Within DFT (r2SCAN), an O atom (bonded to 4 Zn; 3.44 Å from the defect) at interstitial H (charge +1; as a hydroxyl; nearest metals Zn at 2.2 Å, Zn at 2.4 Å, Zn at 2.4 Å, Zn at 2.7 Å and In at 2.7 Å) in amorphous In-Zn oxide (In:Zn = 1:5) (remark: such values missed their lab check; a learned potential made the glass; includes a lasting rearrangement of the glass) is found to have an oxygen-17 quadrupolar coupling C_Q of -2.88 MHz and an asymmetry η_Q of the quadrupole coupling tensor of 0.67. Within r2SCAN with semicore states, an O atom (bonded to 1 In and 2 Ga at 1.83 to 2.12 Å) in amorphous In-Ga oxide (In:Ga = 1:5) (defect-free, quenched sample 6) (remark: such values missed their lab check; a learned potential made the glass) is found to have an oxygen-17 quadrupolar coupling C_Q of 4.41 MHz. An O atom (bonded to 1 In and 2 Ga; to 2 In and 1 Ga without the defect; 2.87 Å from the defect) at an O vacancy holding two H (charge +2; as one H on metal and a hydroxyl; the missing O was bonded to 2 In and 2 Zn; nearest metals In at 2.1 Å, In at 2.1 Å, Zn at 2.2 Å, Zn at 2.5 Å and Ga at 3.4 Å) in melt-quenched amorphous InGaZnO4 (quench rate 3 K/ps) was studied in HSE06 on r2SCAN geometries (remark: such values missed their lab check; a learned potential made the glass), where its oxygen-17 quadrupolar coupling C_Q equals 4.88 MHz. An O atom (bonded to 1 In, 1 Ga and 1 Zn at 1.81 to 2.12 Å) in amorphous In-Ga-Zn-O (In:Ga:Zn = 2:1:3) (non-defective cell, melt-quench realization 7) was studied in r2SCAN with semicore states (remark: such values missed their lab check; a learned potential made the glass), where its oxygen-17 quadrupolar coupling C_Q equals 5.52 MHz. An O atom (bonded to 3 Ga and 1 Zn at 1.85 to 2.07 Å) in amorphous In-Ga-Zn-O (In:Ga:Zn = 1:4:1) (non-defective cell, melt-quench realization 7) was studied in r2SCAN with semicore states (remark: such values missed their lab check; a learned potential made the glass), where its oxygen-17 quadrupolar coupling C_Q equals -2.32 MHz. Within LAK on r2SCAN geometries, an O atom (bonded to 2 In and 2 Zn; 2.80 Å from the defect) at interstitial H (charge -1; as H on metal; nearest metals In at 1.9 Å, In at 1.9 Å, In at 3.2 Å, In at 3.2 Å and In at 3.5 Å) in amorphous InZnO_x (In/Zn = 5/1) (remark: such values missed their lab check; a learned potential made the glass; usually not the lowest form at this charge; includes a lasting rearrangement of the glass) is found to have an oxygen-17 quadrupolar coupling C_Q of -1.82 MHz. An O atom (bonded to 2 Ga and 1 Zn at 1.81 to 2.03 Å) in amorphous GaZnO_x (Ga/Zn = 2/1) (non-defective cell, melt-quench realization 4) was studied in r2SCAN with semicore states (remark: such values missed their lab check; a learned potential made the glass), where its oxygen-17 quadrupolar coupling C_Q equals 4.95 MHz. Within LAK on r2SCAN geometries, an O atom (bonded to 3 In; 3.58 Å from the defect) at interstitial H (charge -1; as a hydroxyl; nearest metals In at 2.5 Å, In at 2.6 Å, In at 2.8 Å, In at 2.9 Å and In at 3.3 Å) in In2O3 (amorphous) (remark: such values missed their lab check; a learned potential made the glass; it may ionize in a larger cell; metals trap two of the electrons, and in HSE06 such forms are almost never as stable as charge +1) is found to have an oxygen-17 quadrupolar coupling C_Q of 4.23 MHz. Within LAK on r2SCAN geometries, an O atom (bonded to 3 Ga at 1.84 to 2.10 Å) (the higher in coupling of 2 such) in amorphous Ga2O3 (defect-free, quenched sample 7) (remark: such values missed their lab check; a learned potential made the glass) is found to have an oxygen-17 quadrupolar coupling C_Q of 5.55 MHz. Within LAK on r2SCAN geometries, an O atom (bonded to 3 In and 1 Ga; to 3 In without the defect; 3.83 Å from the defect) at interstitial H (charge -1; as a hydroxyl; nearest metals In at 2.5 Å, In at 2.7 Å, In at 2.8 Å, In at 3.2 Å and In at 3.3 Å) in amorphous In-Ga-Zn-O (In:Ga:Zn = 4:1:1) (remark: such values missed their lab check; a learned potential made the glass; metals trap two of the electrons, and in HSE06 such forms are almost never as stable as charge +1; includes a lasting rearrangement of the glass) is found to have an oxygen-17 quadrupolar coupling C_Q of 2.54 MHz. An O atom (neighbours Ga at 1.86 Å (which has 3 O), In at 2.06 Å (5 O), In at 2.11 Å (5 O); 2.39 Å from the defect) at an O vacancy (charge 0; the missing O was bonded to 2 In and 1 Ga; nearest metals Ga at 1.6 Å, In at 1.9 Å, In at 2.6 Å, Ga at 3.1 Å and In at 3.6 Å) in amorphous In-Ga oxide (In:Ga = 2:1) was studied in DFT (r2SCAN) (remark: such values missed their lab check; a learned potential made the glass), where its oxygen-17 quadrupolar coupling C_Q equals 6.31 MHz and its asymmetry η_Q of the quadrupole coupling tensor equals 0.44. Within r2SCAN with semicore states, an O atom (bonded to 2 In and 2 Zn at 1.96 to 2.22 Å) in amorphous In-Zn oxide (In:Zn = 1:1) (defect-free, quenched sample 6) (remark: such values missed their lab check; a learned potential made the glass; the sign means little, as η is near 1) is found to have an oxygen-17 quadrupolar coupling C_Q of 1.98 MHz. An O atom (bonded to 4 In at 2.10 to 2.35 Å) in amorphous InGaO_x (In/Ga = 3/1) (non-defective cell, melt-quench realization 7) was studied in LAK on r2SCAN geometries (remark: such values missed their lab check; a learned potential made the glass), where its oxygen-17 quadrupolar coupling C_Q equals 2.60 MHz. Within LAK on r2SCAN geometries, an O atom (bonded to 1 In and 3 Zn; 3.95 Å from the defect) at an O vacancy with one H 2.9 Å away (charge -1; as H on metal; the missing O was bonded to 1 In and 3 Zn; the metals nearest to the vacant site are Zn at 1.5 Å, Zn at 1.6 Å, Zn at 1.9 Å, In at 2.7 Å and In at 2.9 Å) in amorphous InZnO_x (In/Zn = 1/2) (remark: such values missed their lab check; a learned potential made the glass; metals trap two of the electrons, and in HSE06 such forms are almost never as stable as charge +1) is found to have an oxygen-17 quadrupolar coupling C_Q of 1.46 MHz. Within HSE06 on r2SCAN geometries, an O atom (bonded to 1 In and 2 Ga; to 2 In and 2 Ga without the defect; 3.04 Å from the defect) at an O vacancy holding one H (charge -1; as H on metal; the missing O was bonded to 1 In, 1 Ga and 1 Zn; nearest metals In at 1.7 Å, Ga at 1.8 Å, Ga at 2.7 Å, Ga at 3.1 Å and In at 3.7 Å) in amorphous In-Ga-Zn-O (In:Ga:Zn = 3:2:1) (remark: such values missed their lab check; a learned potential made the glass; metals trap two of the electrons, and in HSE06 such forms are almost never as stable as charge +1; includes a lasting rearrangement of the glass) is found to have an oxygen-17 quadrupolar coupling C_Q of 5.03 MHz. Within r2SCAN with semicore states, an O atom (bonded to 2 In and 2 Zn at 2.00 to 2.33 Å) in amorphous In-Ga-Zn oxide (In:Ga:Zn = 1:2:1) (defect-free, quenched sample 6) (remark: such values missed their lab check; a learned potential made the glass) is found to have an oxygen-17 quadrupolar coupling C_Q of 1.64 MHz. An O atom (bonded to 4 Zn at 1.93 to 1.98 Å) in amorphous GaZnO_x (Ga/Zn = 1/5) (non-defective cell, melt-quench realization 4) was studied in LAK on r2SCAN geometries (remark: such values missed their lab check; a learned potential made the glass), where its oxygen-17 quadrupolar coupling C_Q equals 1.57 MHz. An O atom (bonded to 3 Ga; 3.66 Å from the defect) at an O vacancy (charge +2; the missing O was bonded to 2 Ga and 1 Zn; nearest metals Ga at 1.6 Å, Ga at 2.4 Å, Zn at 2.8 Å, Ga at 3.4 Å and Ga at 3.6 Å) in amorphous Ga-Zn oxide (Ga:Zn = 5:1) was studied in DFT (r2SCAN) (remark: such values missed their lab check; a learned potential made the glass), where its oxygen-17 quadrupolar coupling C_Q equals 4.82 MHz and its asymmetry η_Q of the quadrupole coupling tensor equals 0.39. An O atom (bonded to 1 In, 1 Ga and 2 Zn; 2.93 Å from the defect) at interstitial H (charge -1; as a hydroxyl; nearest metals Ga at 2.4 Å, Zn at 2.4 Å, In at 2.7 Å, Ga at 3.0 Å and Ga at 3.0 Å) in amorphous In-Ga-Zn-O (In:Ga:Zn = 1:3:2) was studied in HSE06 on r2SCAN geometries (remark: such values missed their lab check; a learned potential made the glass; metals trap two of the electrons, and in HSE06 such forms are almost never as stable as charge +1), where its oxygen-17 quadrupolar coupling C_Q equals 3.88 MHz. Within DFT (r2SCAN), an O atom (bonded to 3 In and 1 Zn; 3.71 Å from the defect) at interstitial H (charge -1; as a hydroxyl; nearest metals Zn at 2.4 Å, In at 2.4 Å, Zn at 2.4 Å, In at 2.5 Å and Zn at 2.9 Å) in amorphous In-Ga-Zn-O (In:Ga:Zn = 5:1:6) (remark: such values missed their lab check; a learned potential made the glass; the structure isn't a minimum in HSE06; it may ionize in a larger cell; metals trap two of the electrons, and in HSE06 such forms are almost never as stable as charge +1; the sign means little, as η is near 1) is found to have an oxygen-17 quadrupolar coupling C_Q of 2.04 MHz and an asymmetry η_Q of the quadrupole coupling tensor of 0.98. Within HSE06 on r2SCAN geometries, an O atom (bonded to 1 Ga and 3 Zn; 3.03 Å from the defect) at interstitial H (charge -1; as H on metal; nearest metals Zn at 1.6 Å, In at 2.2 Å, Zn at 2.6 Å, Ga at 2.7 Å and Ga at 3.1 Å) in amorphous In-Ga-Zn-O (In:Ga:Zn = 1:3:6) (remark: such values missed their lab check; a learned potential made the glass; usually not the lowest form at this charge; includes a lasting rearrangement of the glass) is found to have an oxygen-17 quadrupolar coupling C_Q of 2.71 MHz. An O atom (bonded to 4 Ga; 3.16 Å from the defect) at an O vacancy (charge 0; the missing O was bonded to 1 In and 2 Ga; nearest metals In at 1.3 Å, Ga at 1.6 Å, In at 3.5 Å, Ga at 3.5 Å and Ga at 3.5 Å) in amorphous In-Ga oxide (In:Ga = 1:1) was studied in LAK on r2SCAN geometries (remark: such values missed their lab check; a learned potential made the glass; includes a lasting rearrangement of the glass), where its oxygen-17 quadrupolar coupling C_Q equals -4.02 MHz. Within LAK on r2SCAN geometries, an O atom (bonded to 2 In and 1 Ga at 1.80 to 2.20 Å) in amorphous InGaO_x (In/Ga = 1/2) (non-defective cell, melt-quench realization 4) (remark: such values missed their lab check; a learned potential made the glass) is found to have an oxygen-17 quadrupolar coupling C_Q of 3.06 MHz. An O atom (bonded to 4 In; 2.69 Å from the defect) at an O vacancy holding one H (charge +1; as H on metal; the missing O was bonded to 4 In; nearest metals In at 2.0 Å, In at 2.0 Å, In at 2.3 Å, In at 3.6 Å and In at 3.6 Å) in amorphous In-Ga-Zn-O (In:Ga:Zn = 5:1:3) was studied in LAK on r2SCAN geometries (remark: such values missed their lab check; a learned potential made the glass), where its oxygen-17 quadrupolar coupling C_Q equals -2.41 MHz.